| compound | symmetry | method | remark | formation energy from the elements [eV atom⁻¹] |
|---|---|---|---|---|
| GaAu3Ca2 | Cm | r2SCAN | - | -0.77 |
| CuSr2 | Fm-3m | HSE06 | doubtful: it includes the strain energy of another functional's geometry | 0.12 |
| Al4BAs3Sb2 | R3m | PET-OMat-S (machine-learned potential) | - | -0.05 |
| SnSiS2Te2 | P2_1 | r2SCAN+rVV10 | - | -0.36 |
| Sc3O | P6_322 | HSE06 | doubtful: it includes the strain energy of another functional's geometry | -1.50 |
| W3Ta2Zr | P4/mmm | SevenNet-0 (machine-learned potential) | - | -0.05 |
| MoW2C3 | Cm | PET-OMat-S (machine-learned potential) | - | -0.19 |
| SnMg2SiP4 | I-4 | MACE-MPA-0 (machine-learned potential) | - | -0.39 |
| Li4RaSb2 | R-3m | r2SCAN | - | -0.89 |
| CoFe3S4 | I-42m | rVV10 | - | -0.57 |
| ZnAg3 | I4/mmm | RPA@r2SCAN | - | -0.04 |
| TaCs2OCl5 | I4mm | SevenNet-l3i5 (machine-learned potential) | - | -1.92 |